Calculated properties

When KAlSiO4 (kalsilite, P63) is measured, the formation enthalpy is -2131.4 kJ/mol (298.15 K).
Q: What does DFT-LDA give for KAlSiO4 (space group I-4) (remark: doubtful: it includes the strain energy of another functional's geometry)?
A: The enthalpy of formation is -3.02 eV atom⁻¹.

Q: What does GGA-PBEsol give for Au3AsSe4 (space group P-43m)?
A: The enthalpy of formation is 0.10 eV atom⁻¹.

Q: What does GGA-PBEsol give for tetragonal Au4Li (space group #139)?
A: The average DOS within approximately ±0.2 eV of the Fermi level is 0.285 states/eV per atom, the orientationally averaged unscreened plasma frequency is 7.887 eV, the intraband plasma energy for polarisation parallel to the basal plane is 8.617 eV, the bare c-axis plasma frequency ωp,c is 6.173 eV, the direction-averaged ρλ is 9.883 10⁻¹⁶ Ω m² and the ρλ figure of merit for basal-plane transport is 8.499 10⁻¹⁶ Ω m².

Q: What does GGA-PBEsol give for orthorhombic KInH2 (space group #63) (remark: doubtful)?
A: The static k value is 10.1.

Task: estimate the vdW-DF3-opt2 result for Zn4OTe3 (space group P-43m) (+3% biaxial strain in the (001) plane).
Answer: mean atomic volume 23.8 A^3/atom

Task: estimate the MACE-MPA-0 (machine-learned potential) result for monoclinic Ag2ZnSiS4 (space group #7) (ε_biax = +1.5% in the (010) plane).
Answer: mean atomic volume 21.7 A^3/atom

Task: estimate the HSE06 hybrid DFT result for white tin (elemental tin).
Answer: average DOS within approximately ±0.4 eV of the Fermi level 0.416 states/eV per atom

Q: What does SevenNet-l3i5 (machine-learned potential) give for cubic PdSnTe (space group #216)?
A: The mean atomic volume is 24.8 A^3/atom.

Task: estimate the r2SCAN+SOC result for orthorhombic V3MoSi2 (space group #42).
Answer: enthalpy of formation -0.44 eV atom⁻¹

Task: estimate the HSEsol result for orthorhombic AlPd2Ga (space group #63) (with the lattice vectors of MgPd2Ga).
Answer: average DOS within approximately ±0.2 eV of the Fermi level 0.254 states/eV per atom

Task: estimate the HSE06 hybrid DFT result for trigonal K2CrO2 (space group #164).
Answer: magnetic moment 0.60 Bohr magnetons per atom

Task: estimate the r2SCAN meta-GGA result for triclinic Ag2LiAsTeSe3 (space group #1).
Answer: ω_max(Γ) of the simulation cell 363.8 cm^-1 and formation energy referenced to the I-4 phases of Ag2LiAsSe4 and Ag2LiAsTe4 0.002 meV per atom